First-principles data

formula  space group  case  theory  remark  result
atomic F adsorbed on bare diamond(100), with symmetric dimers (2×1)  -  surface coverage 0.99 /nm²  r2SCAN+rVV10  -  Q_Bader(adsorbate), net -0.67 e; ΔE_vac on adsorption 0.07 eV; adsorbate magnetic moment, Hirshfeld spin analysis, magnitude 0.01 μB
amorphous Ga-Zn-O with Ga:Zn = 1:5  -  Ga atom (neighbours O at 1.84, 1.85 and 1.87 Å; nearest metal Zn at 2.67 Å; 2.77 Å from the defect) with the most spin in its sphere at an O vacancy holding one H (charge 0; as H on metal; the missing O was bonded to 1 Ga and 2 Zn; nearest metals Zn at 1.8 Å, Zn at 2.1 Å, Zn at 2.7 Å, Zn at 2.8 Å and Ga at 2.8 Å)  r²SCAN  not checked against measurements; a learned potential made the glass; the structure isn't a minimum in HSE06; this method's Ga and In couplings were 30 to 70% too small in two measured radicals; the isotropic part lacks core polarization; this form is never the stable one in HSE06  ⁶⁹Ga isotropic hyperfine coupling constant 1032 MHz; principal ⁶⁹Ga hyperfine coupling constant of smallest magnitude 979 MHz; intermediate-magnitude ⁶⁹Ga A-tensor principal component 989 MHz; ⁶⁹Ga hyperfine tensor eigenvalue of greatest magnitude 1129 MHz
gas-phase dissociation SbPhCl2⁺ → SbCl2⁺ + Ph  -  -  ωB97M-V//ωB97X-D3(BJ)  not checked against measurements  reaction energy for dissociation at 0 K 2.25 eV
gas-phase reaction Al(N(CH3)2)2(dmap) → Al(CH3N(CH2)CH2CH(CH3)O)(N(CH3)2) + HN(CH3)2  -  dmap: 1-dimethylamino-2-propoxide  optB88-vdW//PBE0-D3(BJ)  the same calculation in ωB97M-V missed its lab check on main-group barriers; the saddle lies below the separated products  enthalpy of activation at 298 K for a single step 158.3 kJ mol⁻¹
near-interface V_O, SiO₂ on Si-strained Si₀.₇₅Ge₀.₂₅(110)  -  within amorphous SiO₂ at 5.5 Å from interface 2, bonded neighbors of site: 2 Si, E_F − E_V(Si₀.₇₅Ge₀.₂₅) = 0, vs. molecular O₂  r²SCAN  one site in one model; not checked against measurements  E_form(q = +1) 8.15 eV; E_form(q = 0) 6.15 eV
a C dangling bond (backed by three Si) near the interface of SiO2 on the polar faces of 4H-SiC  -  0.8 Å into the 4H-SiC from interface 2, the C face, (000-1), of 4H-SiC against SiO2, total charge +1, reaction: C-H → bare C + H in a nearby bond  HISS  one path at one site in one model; the same calculation in HSE06 missed its lab check  energy of the transition state relative to the neutral passivated site alone and a hole at the valence edge of 4H-SiC 3.15 eV; energy of the final state relative to the neutral passivated site alone and a hole at the valence edge of 4H-SiC 2.13 eV
splitting of adsorbed SiH₂N(C(CH₃)(NCH₃))(CH₃) into surface-bound SiH₂ and N,N'-dimethylacetamidinate fragments on the NiSi₂(111) face terminated by silicon  -  Me-amd: N,N'-dimethylacetamidinate  rev-vdW-DF2  not checked against measurements  ΔE_rxn (species adsorbed separately) 0.07 eV
splitting of SiH₃CH₃* into co-products CH₃* and SiH₃* on the (111) face of copper  -  -  optB88-vdW//rev-vdW-DF2  not checked against measurements  ΔE_rxn (species adsorbed separately) 0.46 eV
Si adatom on the Y-terminated YSi(010) surface (CrB structure)  -  bulk-terminated, minimum-surface-energy termination  PBEsol + transition-state theory with r2SCAN vibrations  the same calculation in r2SCAN missed its lab check on pure metals' adatoms; this ideal face wouldn't be stable in equilibrium  log10 D_defect (cm²/s) at 300 °C, ⊥ [001] -21.5
bare Mo(110) slab  -  reaction MoO2Br2 → MoO2Br* + Br* at a full inhibitor layer of (dimethylamino)trimethylsilane (bound by SiMe3(NMe2) → SiC5H14N* + ½ H2; 2.0 per nm²), less one molecule per cell,, 1.54 nm² surface unit cell, gas-phase pressure of 10 Pa  transition-state theory on r2SCAN+rVV10  not checked against measurements; an upper limit; with estimated vibrations  log10 γ (γ = reaction probability per collision) at 400 °C 0.0
OH-covered monoclinic HfO₂(1̄11) (2.3 terminal OH nm⁻², 2.3 bridging OH nm⁻²)  -  band of the O-H stretch of hydrogen-bonded OH bonded to two Hf (one mode per cell) at the reacting site after the step O-H* + HfCl4 → O-HfCl3* + HCl, cell area 1.3 nm²  r2SCAN+rVV10  not checked against measurements; the product may have lower forms  I_IR per cell (E ⊥ surface) 28 km/mol
SiH₂Cl₂ adsorbed on silicon (100)-(2×1) terminated with one Cl per dimer atom  -  molecular adsorption, coverage 0.85 nm⁻²  r2SCAN+rVV10  -  shortest nonbonded Si···Cl distance between adsorbate Si and surface Cl 3.71 Å; largest adsorption-induced change in Si-Cl bond length 0.004 Å; largest adsorption-induced change in Si-H bond length -0.001 Å
CH₂CCH adsorbate on Rh(211)  -  -  rev-vdW-DF2  -  d(C_ads–Rh_surf), shortest 2.02 Å; intramolecular C–H bond length of the adsorbed species 1.10 Å; longest C-C bond length in the adsorbate 1.47 Å
reaction of HBr with Ga(OH)₂(NH₂)(H₂O) in water to give NH₃ and GaBr(OH)₂(H₂O)  -  undissociated solutes at 1 mol L⁻¹ in pure water, no explicit solvent molecules  ωB97M-V/C-PCM//B3LYP-D4  checked against only a few measurements  ΔG at 25 °C -31.9 kJ mol⁻¹
O vacancy with two H inside, in amorphous InGaZnO (cation ratio In:Ga:Zn = 4:2:3)  -  site mean  r²SCAN  a learned potential made the glass; not checked against measurements; in r2SCAN it would probably ionise first at some sites  minimum one-step diffusion barrier for H hopping between metal neighbors in the 0 charge state 0.63 eV
reactant complex of the gas-phase abstraction Ru(CH2CHCHCH2)(PhEt) + Cl → Ru(cyclo[C(CHCH3)CHCHCHCHCH])(CH2CHCHCH2) + HCl  -  doublet; PhEt: ethylbenzene  ωB97M-V//ωB97X-D3(BJ)  not checked against measurements  H − H(separated reactants) at 298 K -171.9 kJ mol⁻¹
gaseous SnH3(iPr)  -  name: trihydrido(isopropyl)tin  ωB97X-D3(BJ)  -  Sn(center)–H(ligand) distance 1.708 Å; Sn(center)–C(ligand) distance 2.142 Å; smallest C–Sn–H valence angle 109 degrees; largest angle subtended at Sn by C and H 111 degrees; hydrogen–tin–hydrogen angle 109 degrees
V_O defect in amorphous In-Ga-Zn oxide, In/Ga/Zn = 1/3/6  -  sample #5, 154 atoms  DD-PBE0 + transition-state theory with r2SCAN prefactors  a learned potential made the glass; not checked against measurements  log₁₀(D / cm² s⁻¹) at 100 °C for E_F = E_CBM, including trapping at q = 0 -36.4; log₁₀(D / cm² s⁻¹) at 200 °C for E_F = E_CBM, including trapping at q = 0 -29.0; log₁₀(D / cm² s⁻¹) at 300 °C for E_F = E_CBM, including trapping at q = 0 -24.1; log₁₀(D / cm² s⁻¹) at 400 °C for E_F = E_CBM, including trapping at q = 0 -20.6
CO2 adsorbed on α-cristobalite SiO2(101) with 2.4 OSiMe3 and 2.4 OH per nm²  -  coverage 0.61 per nm², intact  RPBE-D3//r2SCAN+rVV10  not checked against measurements; one of several forms of this termination; at best metastable, as a reacted form is lower in r2SCAN+rVV10  ΔE_ads (negative means binding) -0.29 eV
bare Ru(0001) slab  -  reaction Ru(cymene)(chd) → C16H21Ru* + H* (by C-H scission; Ru(cymene)(chd) = (1,3-cyclohexadiene)(p-cymene)ruthenium) at a full inhibitor layer of acetylacetone (enol) (bound by Hacac → C5H7O2* + ½ H2; 2.5 per nm²), 1.57 nm² supercell  optB88-vdW//r2SCAN+rVV10  not checked against measurements; a spectator ligand has slipped on or left its metal; other bonds change too; the inhibitors move aside, over an unknown barrier  ΔE_rxn (separated reactants → adsorbed products) -0.63 eV
amorphous In-Ga-Zn-O (In:Ga:Zn = 3:1:2)  -  In atom (bonded to 4 O at 2.03 to 2.07 Å), non-defective cell, melt-quench realization 3  HSE06 on r2SCAN geometries  such values missed their lab check, which had only other elements; a learned potential made the glass  quadrupole coupling constant C_Q of ¹¹⁵In -132 MHz
hexagonal GaN  -  Ag dopant on a Ga site (Ag_Ga), total magnetic moment 2 μB for q = 0 and 1 μB for q = -1  HSE  from an extrapolated curve; such barriers missed their lab check, and real ones can be far lower  classical e⁻ capture barrier (CCD curve crossing, q_initial = 0) 1.43 eV; ΔE_b for hole capture, q = -1 (classical, from potential energy curves along the configuration coordinate) 0.50 eV
ZrB2  P6/mmm  H migration by the interstitial mechanism  RPBE on rescaled r2SCAN geometries  not checked against measurements  3D migration energy barrier E_m without zero-point correction 1.07 eV; activation energy for three-dimensional migration including r2SCAN zero-point energy 1.02 eV
shorted SrMoO₃(001)/PbTiO₃(001)/SrMoO₃(001) MFM stack (tetragonal P4mm ferroelectric, MoO₂ electrode termination)  -  17 cation planes thick, ending in PbO, cubic perovskite SrMoO3 strained to fit the film, abrupt single-domain model, planes counted from the interface that the polarization points away from  r2SCAN+rVV10  not checked against measurements  mean net Bader charge on the cations of cation layer 13 1.43 e; mean net Bader charge on the cations of cation layer 14 2.26 e; mean net Bader charge on the cations of cation layer 15 1.42 e; mean net Bader charge on the cations of cation layer 16 2.23 e; mean net Bader charge on the cations of cation layer 17 1.43 e
gaseous FeCl2(CO)2  -  name: dicarbonyldichloroiron  B2GP-PLYP-D3(BJ)//ωB97X-D3(BJ)  -  ΔE(quintet → triplet) excluding zero-point energy 0.63 eV
amorphous InGaZnO4 with 6.9 OH per nm²  -  B atom (in B2H5; bonded to 3 H and B, and to O of the surface) of reacted B2H6 (split into B2H5 (on O) and H (on Ga)), coverage 0.86 per nm²  r2SCAN ΔSCF on r2SCAN+rVV10 geometries  not checked against measurements; one small patch, and a learned potential made the glass; the surface is metastable, as it has a lower form; other products may be lower  chemical shift ΔE_b of the boron 1s binding energy relative to boron bonded to 4 hydrogen atoms and to boron in B₂H₆ vapour -0.17 eV; initial-state B 1s CLS vs. B with 4 H and one B as nearest neighbors in B₂H₆ vapor 1.19 eV; ΔBE_final-state(B 1s) vs. B bonded to 4 H and B in B₂H₆(g) -1.36 eV
dissociation of C₂H₄* into CH₂CH* and H* on the Si-terminated TiSi(210) surface (lattice parameters b < c < a)  -  -  RPBE//rev-vdW-DF2  -  energy barrier for the surface reaction from the adsorbed initial state 0.83 eV; apparent activation barrier, referenced to the gas-phase reactant 0.83 eV
amorphous In-Ga-Zn-O (In:Ga:Zn = 2:1:1)  -  O atom (neighbours Ga at 1.83 Å (which has 4 O), Zn at 1.92 Å (4 O), In at 2.17 Å (5 O), In at 2.63 Å (6 O); 2.9 Å from the defect) at an O vacancy (charge +2; the missing O was bonded to 2 In and 1 Ga; nearest metals In at 2.3 Å, Ga at 2.4 Å, In at 2.4 Å, In at 2.7 Å and Ga at 3.5 Å)  HSE06 on r2SCAN geometries  such values missed their lab check; a learned potential made the glass; includes a lasting rearrangement of the glass  ¹⁷O quadrupolar coupling constant C_Q 4.49 MHz; η (EFG) 0.28
wurtzite-type AlN with strontium substituted on 8.33% and hafnium on 8.33% of the cation sites  -  zero stress, one Al₄₀Sr₄Hf₄N₄₈ special quasirandom structure (SQS)  HSE  -  static relative permittivity ε_r normal to c at constant strain 9.00; static dielectric constant parallel to c at constant strain, ε_∥^S 11.44
monoclinic (P21/c) ZrO2 with Sc on 6.25% of the cation sites and compensating vacancies on 1.56% of the O sites  -  stress-free, one quasi-random Zr30Sc2O63 cell  r²SCAN  not checked against measurements  shortest pseudocubic lattice parameter 5.159 Å; intermediate edge length of the pseudocubic cell 5.212 Å; longest pseudocubic lattice constant 5.330 Å
AuCu3-type LuGa₃  -  after r2SCAN structural relaxation  PBEsol + Boltzmann transport with a constant mean free path  the same calculation in r2SCAN missed its lab check  initial slope dρ_H/dB of the ordinary Hall resistivity at 295 K (negative if electron-like) 0.189 ×10⁻¹⁰ m³/C
atomic gold adsorbed on a freestanding buckled honeycomb monolayer of antimony  -  -  HSE  depends on the cell's size; not checked against measurements  uncharged-defect formation energy (μ_Au from bulk fcc Au) 1.39 eV